Calculated properties

RbTeSeO6 [Imma]; SevenNet-l3i5 (machine-learned potential) (remark: without LO-TO splitting); highest-frequency Γ mode without LO–TO splitting: 544 cm⁻¹
TaWS3Se [P3m1], under biaxial strain of +1% in the (0001) plane, other dimensions fixed; PBE+D3(BJ); density of states N(E) averaged over approximately EF ± 0.2 eV: 0.410 states/eV per atom; strain energy: 2.960 meV per atom; half-trace of the in-plane stress tensor (compression negative): 2.587 GPa
HfV [P-6m2], at 5 GPa; PBEsol; ΔV/V0: -3.758 %
CuPt-ordered InGaAs2 [R3m], -1% biaxial strain in the (0001) plane; PBE; strain energy: 1.942 meV per atom; half-trace of the in-plane stress tensor (compression negative): -1.189 GPa
WSnS4 [P3m1]; LDA; average volume per atom: 19.4 Å³/atom
RuNbN2 [P3m1]; WC; density of states N(E) averaged over approximately EF ± 0.2 eV: 0.417 states/eV per atom
In2GaAlN4 [Cm]; PBE; electron band mass: 0.11 m₀
SnAsGe2 [Pmm2], at 2 GPa; MS2 (remark: doubtful); density of states N(E) averaged over approximately EF ± 0.2 eV: 0.380 states/eV per atom